{"formula": "HfO2 (amorphous, 6.7 surface OH per nm²)", "case": "O atom (bonded to C and Hf; accepting an H bond from O) of intact adsorbed Hf(OMe)4, θ = 0.84 nm⁻²", "xc": "PBEsol ΔSCF on r2SCAN+rVV10 geometries", "remark": "not checked against measurements; one small patch, and a learned potential made the glass", "O 1s binding energy shift relative to O bonded to C and Hf in gas-phase Hf(OMe)4 [eV]": -0.93}
{"formula": "3C-SiC", "sg": "F-43m", "case": "vacancy of C next to interstitial H, 3C polytype, charge 0, spin 1/2, about C2v symmetry, nucleus: C with 4 Si at 1.89 Å, 1.89 Å from the atom with the most spin, mean of 2 alike", "xc": "PBEsol on HSE06 geometries", "remark": "another electronic state than HSE06's", "isotropic HFCC for ¹³C [MHz]": 21.1, "anisotropic ¹³C HFC A_aniso (A∥ = A_iso + 2A_aniso) [MHz]": 0.01, "spin density integrated over the atom's Voronoi cell [electrons]": 0.005}